Computed values

* Ga₂CS (space group I4̄2d), (100) in-plane biaxial strain of -3.6%: r²SCAN static relative permittivity 11.9
* V-Ru compound V₅Ru (space group Cmmm): PBEsol mean atomic volume 12.9 Å^3/atom
* rubidium lithium yttrium fluoride (Rb₂LiYF₆) (space group Fm3̄m): HSE06 volumetric mass density 3.978 g/cm3, mean distance to the closest neighbouring atom 2.318 angstrom, unit-cell parameter a 8.599 angstrom, F-site bond length averaged over the 2 nearest neighbours 2.150 angstrom
* BaSr2TiSn2O9 (space group P3m1): PBEsol average electronic part of the relative permittivity 4.872, static refractive index n(0) averaged over directions 2.207, birefringence n∥ − n⊥ relative to the optic axis -0.015
* AlPS2Te2 (space group P1): PBEsol Debye temperature ΘD from the average sound velocity 185.3 K
* CsRb5Au2Br4 (space group C2/m), -0.5% biaxial strain in the (001) plane: r2SCAN+D4 mean atomic volume 42.1 Å^3/atom
* Cd₃ZnS₂Te₂ (space group P3m1), P = 6 GPa: HSE06 (V − V0)/V0 -9.306 %
* lanthanum lutetium oxide (LaLuO₃) (space group P3m1), P = 6 GPa: PBEsol (V − V0)/V0 -4.115 %
* Sr-Hg-Sn compound SrHgSn (space group P6₃mc): PET-OMat-S (machine-learned potential) lowest Γ-point phonon frequency excluding acoustic modes (imaginary reported as negative) 53.77 cm-1
* Cu-Co-Pt-Ni compound Cu₂Co₂PtNi (space group P4/mmm), (001) in-plane biaxial strain of +1%: r²SCAN lowest Γ-point phonon frequency excluding acoustic modes (imaginary reported as negative) 79.53 cm-1
* magnesium aluminum oxide (Mg₃Al₂O₆) (space group R3m): PET-MAD-S 1.6 (machine-learned potential) lowest Γ-point phonon frequency excluding acoustic modes (imaginary reported as negative) 85.88 cm-1, mean phonon thermal conductivity κph at a temperature of 300 K 9.643 W/(m K), lattice thermal conductivity κ⊥ (normal to c) at room temperature 10.41 W/(m K), c-axis lattice thermal conductivity at room temperature 8.104 W/(m K), average κL at room temperature (isotopically pure) 9.831 W/(m K)
* potassium sodium phosphide (KNa₂P) (space group Pmmn), (001) in-plane biaxial strain of +0.75%: PBEsol lowest Γ-point phonon frequency excluding acoustic modes (imaginary reported as negative) 48.46 cm-1